Task: estimate the HSE06-D3(BJ)//r2SCAN+rVV10 result for the etch step (*Si)2(*SiH)Si• + BCl3(g) → (*Si)2(*SiH)SiCl + BCl2(g) (the dangling bond taking Cl from BCl3) on H-terminated Si(100)-(2×1) (one H per dimer atom) (A_cell = 1.18 nm²) (remark: this method missed its lab check on barriers; semilocal DFT tends to lower or remove radicals' barriers).
Answer: intrinsic activation barrier (referenced to the adsorbed reactants) 1.22 eV, ΔE‡ measured from the separated reactants 0.63 eV, E(TS) − E(adsorbed products) 0.06 eV and overall reaction barrier, taken as the greatest climb from any state to a later one on the energy profile including desorption 1.43 eV

Task: estimate the rev-vdW-DF2//r2SCAN+rVV10 result for the ligand transfer F* + Si(CH3)3(NMe2) → NMe2* + SiF(CH3)3, which hands NMe2 to a top Zn atom (originally bonded to 5 F) on ZnF₂(110) slab (1.65 nm² slab cell) (remark: r2SCAN+rVV10 missed its lab check on barriers; a lower path may exist).
Answer: ΔE‡ relative to the adsorbed state 1.42 eV, energy of the TS referenced to the separated reactants 0.04 eV, reverse reaction barrier with the products still adsorbed 0.36 eV and effective barrier including desorption, defined as the largest rise from any state to a later state 1.43 eV

Q: What does RPBE//r2SCAN+rVV10 give for the etch step *SbH2 + *SbH → *Sb + SbH3(g) (SbH3 forming from SbH2 and a neighbouring SbH; once the site has reacted with 3 HCl) on bare GaSb(110) (1.58 nm² cell) (remark: not checked against measurements; the initial surface may have a lower form; the path doesn't form the gaseous product)?
A: The activation energy E_a is 1.29 eV.

Q: What does r2SCAN+rVV10 give for the ligand transfer F* + Sn(acac)2 → acac* + SnF(acac), which hands acac to a top Ca atom (originally bonded to 7 F) on CaF₂(111) slab (1.52 nm² slab cell) (remark: this method missed its lab check on barriers; a higher saddle may lie on the way; a lower path may exist)?
A: The ΔE‡ relative to the adsorbed state is 0.79 eV, the energy of the TS referenced to the separated reactants is -0.35 eV, the reverse reaction barrier with the products still adsorbed is 0.84 eV and the effective barrier including desorption, defined as the largest rise from any state to a later state is 1.46 eV.

Q: What does ωB97M-V//r2SCAN+rVV10 give for the ligand transfer F* + AlH(CH3)2 → H* + AlF(CH3)2, which hands H to a top Hf atom (originally bonded to 6 F) on HfF₄(100) slab (1.52 nm² slab cell) (remark: r2SCAN+rVV10 missed its lab check on barriers; a higher saddle may lie on the way; a lower path may exist)?
A: The ΔE‡ relative to the adsorbed state is 0.45 eV, the energy of the TS referenced to the separated reactants is -1.37 eV, the reverse reaction barrier with the products still adsorbed is 0.31 eV and the effective barrier including desorption, defined as the largest rise from any state to a later state is 2.21 eV.

Q: What does rev-vdW-DF2//r2SCAN+rVV10 give for the ligand transfer F* + AlCl(CH3)2 → CH3* + AlFCl(CH3), which hands CH3 to a top Al atom (originally bonded to 3 O and 3 F; already with 2 CH3 in place of as many F) on α-Al₂O₃(0001) slab with a fluorinated surface holding 15.3 F per nm² (1.37 nm² slab cell) (remark: r2SCAN+rVV10 missed its lab check on barriers; a higher saddle may lie on the way; a lower path may exist; a surface atom is also pulled from its site; other bonds change too)?
A: The ΔE‡ relative to the adsorbed state is 0.88 eV, the energy of the TS referenced to the separated reactants is 0.46 eV, the E_TS − E_intermediate for the reverse step is 0.41 eV and the effective barrier including desorption, defined as the largest rise from any state to a later state is 1.70 eV.

Q: What does ωB97M-V//r2SCAN+rVV10 with a CCSD(T) cluster correction give for the reaction O-H* + Si2Cl6 → O-Si(SiCl3)Cl2* + HCl (first ligand exchange; SiCl3 = trichlorosilyl) on Ge(100)-(2×1) with 0.5 ML OH and 0.5 ML H, one of each per dimer, every OH on the same side of the dimer row (in-plane supercell area 1.28 nm²) (remark: r2SCAN+rVV10 missed its lab check on barriers; a barrierless path may exist; a lower path may exist)?
A: The transition-state energy relative to the adsorbed state is 0.39 eV, the apparent barrier referenced to separated reactants is -0.49 eV, the reverse activation barrier measured from the adsorbed final state is 0.60 eV and the energetic span of the reaction path, desorption included (largest rise from any state to a later one) is 0.39 eV.

Q: What does rev-vdW-DF2//r2SCAN+rVV10 give for the reaction O-H* + Cr(acac)3 → O-Cr(acac)2* + Hacac (first ligand exchange) on low-cristobalite SiO₂(101) with 4.9 single silanol groups per square nanometre (in-plane supercell area 1.63 nm²) (remark: r2SCAN+rVV10 missed its lab check on barriers; the saddle may be that of another motion)?
A: The transition-state energy relative to the adsorbed state is 1.26 eV and the reverse activation barrier measured from the adsorbed final state is 1.04 eV.